Computed values

Within r2SCAN, an O atom (bonded to 1 In and 2 Ga; 3.42 Å from the defect) at an O vacancy holding one H (charge -1; as H on metal; the missing O was bonded to 1 Ga and 2 Zn; nearest metals Ga at 1.8 Å, Zn at 2.1 Å, Zn at 2.6 Å, In at 2.9 Å and Ga at 3.1 Å) in reduced-density amorphous InGaZnO<sub>4</sub> (ρ = 5.53 g cm⁻³) (remark: not checked against measurements; a learned potential made the glass; the structure isn't a minimum in HSE06; it may ionize in a larger cell; metals trap two of the electrons, and in HSE06 such forms are almost never as stable as charge +1; includes a lasting rearrangement of the glass; without the cell's charged background, about 0.2 eV higher per unit of positive charge; with the core hole its sign may differ) is found to have an O 1s binding energy shift in the initial-state approximation, relative to the O mean in the pristine film of -0.04 eV and a ΔE<sub>B</sub>(O 1s, initial state) with respect to the same site in the defect-free cell of -0.35 eV.
Within r2SCAN, an O atom (of a hydroxyl; neighbours In at 2.18 Å (which has 6 O), In at 2.23 Å (6 O), In at 2.30 Å (5 O); H at 0.994 Å; 0.99 Å from the defect) at interstitial H (charge -1; as a hydroxyl; nearest metals In at 2.7 Å, In at 2.7 Å, In at 2.7 Å, In at 2.8 Å and In at 2.9 Å) in In-Ga-O in the amorphous phase (In:Ga at. ratio 3:1) (remark: not checked against measurements; a learned potential made the glass; it may ionize in a larger cell; metals trap two of the electrons, and in HSE06 such forms are almost never as stable as charge +1; without the cell's charged background, about 0.2 eV higher per unit of positive charge; with the core hole its sign may differ) is found to have an O 1s binding energy shift in the initial-state approximation, relative to the O mean in the pristine film of 0.54 eV and a ΔE<sub>B</sub>(O 1s, initial state) with respect to the same site in the defect-free cell of 0.42 eV.
Within r2SCAN, an O atom (bonded to 2 In, 1 Ga and 1 Zn; to 1 In, 1 Ga and 1 Zn without the defect; 2.36 Å from the defect) at interstitial H (charge +1; as a hydroxyl; nearest metals Zn at 2.5 Å, Ga at 2.5 Å, In at 2.6 Å, In at 2.8 Å and In at 2.9 Å) in amorphous 3:1:2 indium-gallium-zinc oxide (remark: not checked against measurements; a learned potential made the glass; without the cell's charged background, about 0.2 eV higher per unit of positive charge; with the core hole its sign may differ) is found to have an O 1s binding energy shift in the initial-state approximation, relative to the O mean in the pristine film of 0.01 eV and a ΔE<sub>B</sub>(O 1s, initial state) with respect to the same site in the defect-free cell of 0.17 eV.